## GeSi3O8 in P-4, N substituting for O (next to 2 Si), 1 in 16
PBEsol results
M_tot per cell: 1 Bohr magnetons
maximum local spin moment: 0.519 Bohr magnetons